Task: estimate the HSE06 on r2SCAN+rVV10 geometries result for the 180° wall between polar domains on the (11-20) plane of wurtzite ZnS (armchair domain wall between opposite polarities, -4% biaxial strain transverse to the polar axis) (remark: not checked against measurements; small changes of the gap are unreliable).
Answer: theoretical band gap Eg (of a single domain, on the supercell's k-mesh) 3.28 eV, theoretical band gap Eg (with the walls, on the supercell's k-mesh) 3.37 eV, valence band maximum relative to that of a single domain 0.00 eV and conduction band minimum relative to that of a single domain 0.09 eV

Task: estimate the vdW-DF2 result for dicobalt hexacarbonyl tert-butylacetylene adsorbed on bare W(110) (not dissociated, surface concentration 0.67E14 cm-2) (remark: partly dissociated, with a bond stretched by over 18%).
Answer: length of the shortest adsorbate-to-surface C-W bond 2.12 angstrom

Q: What does RPBE//rev-vdW-DF2 give for the reaction Ru(hfac)2* + H* → Ru(hfac)* + Hhfac* on Ru(0001) (Hhfac: hexafluoroacetylacetone (enol), hfac: hexafluoroacetylacetonate) (remark: this method puts whole depositions too far uphill)?
A: The ΔE of reaction with adsorbates at infinite separation is 0.50 eV.

Task: estimate the DD-r2SCAN result for the Al_Ga–F_N center in wurtzite GaN [P6₃mc, hexagonal] (most stable configuration of each charge state) (remark: not checked against measurements).
Answer: lowest principal elastic dipole moment at charge 0 (positive sign: defect expands the lattice) -4.9 eV, intermediate eigenvalue of the elastic dipole tensor in charge state 0 (positive for lattice expansion) 5.4 eV and maximum eigenvalue of the elastic dipole tensor Pij for q = 0 (positive = expansive) 13.6 eV

Task: estimate the DFT-PBEsol result for perovskite SrTiO3 with 1 N for O and 1 F for O in 8 formula units (lowest arrangement found, stress-free, space group P1, pseudocubic axes a ≤ b ≤ c) (remark: not checked against measurements; functionals disagree on how polar it is; its symmetry isn't settled; omits the quantum motion that keeps real SrTiO3 non-polar; includes local shifts around the defects).
Answer: mean polar displacement Δ_Ti along a 0.004 angstrom, mean polar off-centring of titanium along the b axis 0.025 angstrom and mean Ti polar displacement along the c axis 0.072 angstrom

Task: estimate the scalar-relativistic r2SCAN result for an isolated neutral Ar–Rb atom pair (lowest-energy electronic solution found, classical scattering integral over the repulsive part of the pair potential, energy as ECM) (remark: not checked against measurements).
Answer: transport cross section at 100 eV 4.54 Å², transport cross section at 300 eV 2.54 Å², transport cross section at 1000 eV 1.19 Å² and transport cross section at 3000 eV 0.570 Å²

Q: What does optB88-vdW//rev-vdW-DF2 give for the HI adsorbate on the Al/Ir-terminated IrAl(110) facet (remark: the same calculation in rev-vdW-DF2 missed its lab check on binding energies)?
A: The free energy of adsorption with harmonic vibrational contributions at 200 °C and 10 Pa is 0.49 eV, the free energy of adsorption with harmonic vibrational contributions at 300 °C and 10 Pa is 0.71 eV and the free energy of adsorption with harmonic vibrational contributions at 400 °C and 10 Pa is 0.92 eV.

Task: estimate the ωB97M-V/SMD//B3LYP-D4 with 12 explicit outer waters result for the monocation [Cu(CHN₄)(H₂O)₄]⁺ in water solution (square pyramidal, doublet, ligand bound by 1 ring N; ligand, in any protonation state: tetrazolate).
Answer: intrinsic atomic orbital charge summed over the explicit outer waters 0.28 e

Task: estimate the DFT-PBEsol result for Bi_5/Gr (adsorbed without reacting with the surface) (remark: the same calculation in r2SCAN+rVV10 missed its lab check).
Answer: energy of the heaped or upright form less the flat-lying form -1.11 eV

Task: estimate the ωB97X-D3(BJ) result for gaseous SbOF2 (name: difluorooxoantimony).
Answer: R_Sb–O 1.950 angstrom, distance from the antimony centre to a ligand fluorine atom 1.891 angstrom, F–Sb–F valence angle 93 ° and angle F-Sb-O 97 °

Task: estimate the r2SCAN+rVV10 result for wurtzite Al₀.₆₇Sc₀.₃₃N alloyed with B at 8.33% of the cation sites ((0001) film, εxx = εyy = -2%, single SQS cell (Al₂₈Sc₁₆B₄N₄₈)) (remark: not checked against measurements).
Answer: static dielectric constant perpendicular to c at fixed strain 10.02 and εzz (static, z ∥ c) at constant strain 14.63

Q: What does transition-state theory on r2SCAN+rVV10 give for the reaction SiH3(NiPr2) → SiH2(NiPr2)* + H* (SiH3(NiPr2) = (diisopropylamino)silane) at a full inhibitor layer of aniline (bound by aniline → C6H6N* + ½ H2; 2.6 per nm²), less one molecule per cell, on bare Mo(110) surface (1.54 nm² surface unit cell, gas-phase pressure of 10 Pa) (remark: not checked against measurements; from a constrained structure, not a true saddle; other bonds change too; the true top may be higher; with estimated vibrations)?
A: The log10 of the net turnover frequency in s⁻¹ at 150 °C, neglecting competing reactions is 4.3, the log10 of the net turnover frequency in s⁻¹ at 250 °C, neglecting competing reactions is 4.3 and the log10 of the net turnover frequency in s⁻¹ at 350 °C, neglecting competing reactions is 4.3.

Q: What does DFT-r2SCAN give for an In atom (bonded to 5 O; 3.42 Å from the defect) at an O vacancy holding one H (charge +1; as H on metal; the missing O was bonded to 4 In; nearest metals In at 2.0 Å, In at 2.4 Å, In at 2.5 Å, In at 2.6 Å and In at 3.2 Å) in non-crystalline In-Ga oxide of metal composition In:Ga = 3:1 (remark: such values missed their lab check, which had only other elements; a learned potential made the glass)?
A: The indium-115 quadrupolar coupling C_Q is 281 MHz and the electric-field-gradient (EFG) asymmetry η is 0.40.

Task: estimate the r2SCAN+rVV10 result for cluster of 4 Ni atoms on Cu(111) (most stable flat-lying geometry).
Answer: r_min(Ni-Ni) within the cluster 2.32 angstrom, d_min(Cu_surf) 2.37 angstrom, Q_Bader of the cluster 0.07 e, total Hirshfeld spin moment of the cluster 3.6 μB and adhesion energy of the cluster to the support, without cluster relaxation energy (positive = attractive) 7.79 eV

Task: estimate the rev-vdW-DF2 result for CH₃CH(CH₃)NCHCH₃ on the Al-terminated (001) surface of θ-phase CuAl₂.
Answer: d(C_ads–Al_surf), shortest 2.04 angstrom, d(N_ads–Al_surf), shortest 1.99 angstrom, longest C-C bond length in the adsorbate 1.53 angstrom and carbon–nitrogen bond length in the adsorbate 1.51 angstrom

Task: estimate the DFT-r2SCAN result for SiO₂ [P3₁21, trigonal] (alpha-quartz form, [10-10] tensile test, cell otherwise relaxed).
Answer: volumetric strain at a tensile strain of 42.5% 7.6 % and volumetric strain at a tensile strain of 43.8% 8.2 %